At the DFT (r2SCAN) level, tetragonal SiCO4 (I-4, tetragonal) shows a density of 2.78 g/cm³, an energy above competing phases of 240 meV/atom and a cohesive energy of 5.89 eV/atom.
According to DFT (r2SCAN), tetragonal MoN2H2 (I-42d, tetragonal) has a density of 3.98 g/cm³, a cohesive energy of 4.02 eV/atom and a states at Fermi level of 0.17 per eV per atom.
According to PBE+U, NiFeO(AsO4) (C2/c) has a density of 4.57 g/cm³.
According to DFT (r2SCAN), monoclinic BiBe2F7 (C2/m, monoclinic) has a density of 4.01 g/cm³ and a cohesive energy of 4.69 eV/atom.
At the DFT-PBE level, orthorhombic Li2Ce2Si3 (Cmcm, orthorhombic) shows a density of 4.63 g/cm³, an energy above competing phases of -16 meV/atom, a cohesive energy of 4.23 eV/atom and a states at Fermi level of 1.43 per eV per atom.
According to DFT (r2SCAN), ScZr3S6 (C2/m) has a density of 4.09 g/cm³, an energy above competing phases of 9 meV/atom, a cohesive energy of 5.82 eV/atom and a states at Fermi level of 0.48 per eV per atom.
At the DFT (r2SCAN) level, Ba2AsO (C2/m) shows a density of 4.48 g/cm³, an energy above competing phases of 166 meV/atom and a cohesive energy of 4.33 eV/atom.
According to DFT (r2SCAN), tetragonal Cs2CuF6 (I4/mmm, tetragonal) has a density of 4.14 g/cm³, an energy above competing phases of -42 meV/atom and a cohesive energy of 3.39 eV/atom.
At the r²SCAN+rVV10 level, orthorhombic SrLu2Se4 (Pnma, orthorhombic) shows a density of 6.80 g/cm³, an energy above competing phases of -36 meV/atom and a cohesive energy of 5.35 eV/atom. As measured, SrLu2Se4 (Pnma) has a density of 6.74 g/cm³ (CaFe2O4 type, X-ray density).
At the DFT-PBE level, TiCoB (Pnma) shows a density of 6.28 g/cm³, an energy above competing phases of 48 meV/atom, a cohesive energy of 6.18 eV/atom and a states at Fermi level of 0.67 per eV per atom.
According to r²SCAN+D4, triclinic BiAuF8 (P-1, triclinic) has a density of 5.72 g/cm³.
At the DFT (r2SCAN) level, tetragonal Sr2NiNbO6 (I4/mmm, tetragonal) shows a density of 5.77 g/cm³ and a cohesive energy of 5.85 eV/atom.
According to r²SCAN+rVV10, monoclinic CsPbSb (C2/m, monoclinic) has a density of 6.16 g/cm³, an energy above competing phases of -47 meV/atom, a cohesive energy of 2.69 eV/atom and a states at Fermi level of 0.11 per eV per atom.
According to DFT (r2SCAN), cubic Ti3PtN (Pm-3m, cubic) has a density of 8.62 g/cm³, an energy above competing phases of -28 meV/atom, a cohesive energy of 6.24 eV/atom and a states at Fermi level of 0.45 per eV per atom.
According to DFT (r2SCAN), trigonal Cs2In3Br9 (P-3m1, trigonal) has a density of 4.54 g/cm³, an energy above competing phases of 36 meV/atom and a cohesive energy of 2.76 eV/atom.
According to DFT-PBE, rhombohedral CoCrO3 (R-3, rhombohedral) has a density of 5.76 g/cm³ and a cohesive energy of 5.19 eV/atom.
According to DFT (r2SCAN), orthorhombic InSb (Immm, orthorhombic) has a density of 7.15 g/cm³, an energy above competing phases of 217 meV/atom, a cohesive energy of 2.50 eV/atom and a states at Fermi level of 0.38 per eV per atom. Experimentally, InSb (F-43m) has a cohesive energy of 128 kcal/mol, or 2.78 eV per atom (four-coordinate structure). Experimentally, InSb (cubic, F-43m) has a density of 5.78 g/cm³.
According to DFT (r2SCAN), monoclinic NaNO3 (Cc, monoclinic) has a density of 2.33 g/cm³ and a cohesive energy of 3.85 eV/atom. In the lab, NaNO3 (R-3c) shows a density of 2.26 g/cm³ (293 to 298 K) and a cohesive energy of 1795.4 kJ/mol (enthalpy of atomisation at 298.15 K).
At the DFT (r2SCAN) level, tetragonal Cs3SbTe4 (P-421c, tetragonal) shows a density of 4.29 g/cm³.
At the r²SCAN+rVV10 level, tetragonal Li2PrSb2 (P4/nmm, tetragonal) shows a density of 5.67 g/cm³, an energy above competing phases of 123 meV/atom and a states at Fermi level of 0.17 per eV per atom.
At the DFT (r2SCAN) level, rhombohedral LiFeCrOsO6 (R3, rhombohedral) shows a density of 6.62 g/cm³ and a cohesive energy of 5.21 eV/atom.
At the DFT (r2SCAN) level, orthorhombic LuZrB8 (Cmmm, orthorhombic) (spin-restricted) shows a density of 6.14 g/cm³, a cohesive energy of 6.47 eV/atom and a states at Fermi level of 0.16 per eV per atom.
At the DFT (r2SCAN) level, trigonal Th2PuO6 (P-3m1, trigonal) shows a density of 10.48 g/cm³, an energy above competing phases of 12 meV/atom and a cohesive energy of 7.55 eV/atom.
At the r²SCAN+U level, ZnMn2O4 (I41/a) shows a density of 5.30 g/cm³. As measured, ZnMn2O4 (hetaerolite, tetragonal, I41/amd) has a density of 5.18 g/cm³ (specific gravity of mineral).